First-principles data

compound, symmetry, case, functional, energy of formation [eV]
tetragonal Co₂PdNi, "I4̄m2, tetragonal", "neutral cobalt vacancy (site 2 of 2), 32-atom supercell, elemental reference states", r²SCAN+rVV10, 1.80